Computed values

KAlO2 (Pbca), +0.8% biaxial strain in the (001) plane; DFT (r2SCAN); mean electronic relative permittivity: 2.583; long-wavelength refractive index (mean over directions): 1.607 [experimental value: unstrained KAlO2 (Pbca): refractive index 1.603 (at 589 nm)]
ordered Mg$_{0.5}$Cd$_{0.5}$Se$_{0.5}$Te$_{0.5}$ (P3m1, trigonal); DFT (PBEsol) (remark: doubtful: the k-mesh, or the interpolation on it, may be too coarse); mean electronic relative permittivity: 6.673